{"compound": "monoclinic hafnia", "system": "Sc_Hf–Ta_Hf, charge -1, spin 1/2, about C1 symmetry, nucleus: Hf with 7 O at 2.04 to 2.24 Å, 3.42 Å from the atom with the most spin", "method": "r²SCAN on HSE06 geometries", "net spin on the atom (in its Voronoi cell) [electrons]": 0.011}
{"compound": "diamond cubic silicon", "space_group": "Fd-3m", "system": "Au_Si–Se_Si, charge +1, spin 1, about C3v symmetry, nucleus: Si with 4 Si at 2.33 to 2.36 Å, 3.74 Å from the atom with the most spin, mean of 3 alike", "method": "DD-PBE0 on HSE06 geometries", "remark": "the ground state is unsure", "net spin on the atom (in its Voronoi cell) [electrons]": 0.009}